Simulation summary

Task: estimate the PBE0 result for Ba3Mg2(CO3)4(C2O4) in P-1.
Answer: theoretical band gap 5.67 eV

Task: estimate the PBE result for CuFeF6 in R32.
Answer: magnetic moment 0.00 μB/atom